DFT results

Within PET-OMat-S (machine-learned potential), Ti2Ge in I4/mcm is found to have an elastic constant C44 of 105.1 GPa, a Poisson's ratio (Hill average) of 0.232, a longitudinal speed of sound in a polycrystal of 6.510 km/s, a transverse speed of sound in a polycrystal of 3.848 km/s and an elastic Debye temperature of 499.5 K.
Within DFT (PBEsol), PbSnHg2Se4 in R3m is found to have a density of states within about 0.2 eV of the Fermi level of 0.203 states/eV per atom.
Within r2SCAN+rVV10, Sc4RhNi2Zn in R-3m is found to have a volume of 16.4 Å³/atom.
C20H16Br4InS8Se8 in P-1 was studied in r2SCAN+D4, where its density of states within about 0.4 eV of the Fermi level equals 0.069 states/eV per atom.
ordered CsAl0.5In0.5C2O6 in P-1 was studied in rMS-RPBEl, where its volume equals 15.1 Å³/atom.
Within r2SCAN meta-GGA, W3GaC2 in P63/mmc is found to have a bulk modulus of 258 GPa.
Within GW (G₀W₀@r2SCAN), AlSiTaO6 in P42nm is found to have a calculated band gap of 4.41 eV.
Sr2SnAs2 in Immm was studied in r2SCAN meta-GGA, where its density equals 5.285 g/cm³, its mean distance to the nearest neighbour equals 2.959 Å, its lattice constant a equals 4.461 Å, its lattice constant b equals 6.727 Å, its lattice constant c equals 9.293 Å and its mean distance from the As site to its 9 nearest neighbours equals 3.161 Å.
Zr6PdGa in Pm-3 was studied in MACE-MPA-0 (machine-learned potential), where its lowest optical phonon at the zone centre (negative if imaginary) equals 75.50 cm⁻¹.
RuPtCuAl3 in Pmm2 was studied in DFT (PBEsol), where its volume equals 16.2 Å³/atom.
Pb2YFe3O8 in P4/mmm was studied in DFT (PBEsol), where its net moment equals 0.75 μB/atom.
Pt3PdSe8 in R-3m was studied in r2SCAN+D3(BJ), where its density of states within about 0.4 eV of the Fermi level equals 0.137 states/eV per atom.